aqueous Si-N scission of Si(NH₂)(OH)₂-N(SiH₃)₂ (SiN cluster model) by 2 HF, 3 extra explicit H2O, [preassociated etchant] = 1 M, associative mechanism by LC-ωPBE-D3(BJ)/SMD//B3LYP-D4 (remark: this method missed its lab check; probably overstates the barrier, as another protonated group would leave first; ωB97M-V's Si-N barriers are far below those from measured etch rates) -> effective activation Gibbs energy at 25 °C (maximum rise above the lowest preceding minimum, reactants included) 34.6 kJ/mol, log₁₀(k_TST/s⁻¹) per bond (25 °C, [preassociated etchant] = 1 M) 6.7
rutile (O₂Ti), Ir substitutional on Ti (IrTi), charge +2, spin 3/2, about D2h symmetry, nucleus: Ti with 6 O at 1.86 to 2.06 Å, 3.06 Å from the atom with the most spin, mean of 2 alike by r2SCAN on HSE06 geometries (remark: not checked against measurements) -> e²qQ/h of ⁴⁷Ti 10.5 MHz